DFT results

We ran PET-OMAD-S (machine-learned potential) on LiLaAg2 in No. 123 (remark: doubtful: the cell and its end members may not have kept one structure) and found that its mixing enthalpy with respect to Pm-3m LiAg and Pm-3m LaAg is 143.5 meV/atom.
We ran PET-OMAD-S (machine-learned potential) on Li3LaAg4 in No. 229 (remark: doubtful: the cell and its end members may not have kept one structure) and found that its mixing enthalpy with respect to Pm-3m LiAg and Pm-3m LaAg is 198.6 meV/atom.